formula & space group & case & method & remark & calculated bandgap [eV] & measured \\
\hline
CaOCl & C2/m & - & r2SCAN+rVV10 & - & 3.56 & - \\
Cu2PbSTeSe & P21 & - & HSE06 & - & 0.00 & - \\
CdS & P3$_{2}$21 & - & r2SCAN+rVV10 & doubtful & 0.83 & CdS (phase not stated): band gap 2.4 eV (bulk crystal) \\
CrCuTe$_{4}$ & P2/m & lattice fixed to that of CrAuTe$_{4}$ & PBEsol+SOC & - & 0.00 & - \\
TiIn6 & Fm-3m & on the lattice of ZrIn6 & rMS-RPBEl & - & 0.00 & - \\
Hf$_{2}$GaC & R$\bar{3}$m & +1.5% strain along the [11$\bar{2}$0] axis, no transverse cell relaxation & HISS & - & 0.00 & - \\
Ni$_{2}$Al & P$\bar{6}$2m & - & r2SCAN & - & 0.00 & - \\
NaSnS$_{2}$ & R$\bar{3}$m & - & r2SCAN & - & 0.00 & - \\